Computed values

Within r2SCAN+SOC, In3Ga3SbAs5 (Pmm2) is found to have a formation energy of -0.36 eV/atom.

Within r2SCAN+D3(BJ), Cd$_2$Cl$_2$S (P$\bar{3}$m1, No. 164) is found to have a formation energy of -1.13 eV/atom.

Within DFT (PBEsol), Pb3SiO6 (R-3) is found to have a formation energy of -1.44 eV/atom.

Within r2SCAN meta-GGA, LuO$_2$Rb (P6$_3$/mmc, No. 194) is found to have a lowest ω$_{opt}$(Γ) (< 0 if imaginary) of 41.38 cm^-1, a directionally averaged lattice thermal conductivity κ$_L$ at 300 K of 10.39 W/m-K, a κ$_L$ (⊥ c, 300 K) of 12.90 W/m-K, a c-axis κ$_{lat}$ at 300 K of 5.368 W/m-K and a κ$_l$,avg (300 K, no isotope scattering) of 10.52 W/m-K.